DFT results

[PBEsol] Ti4TaW13 [#8], widely separated impurity pair (remark: doubtful: the reference from which the result counts may be unsound): defect pairing energy (negative when pairing is favourable) = 0.051 eV
[r²SCAN+rVV10] Ag2CuAl2 [R3m], Ni substituting for Cu, 1 in 7: density of states within about 0.4 eV of the Fermi energy = 0.297 states/eV per atom